Calculated properties

At the r2SCAN meta-GGA level, Sc2Cu5Al5 (P-6m2) shows a net magnetic moment μ of 0.0 μ_B/atom.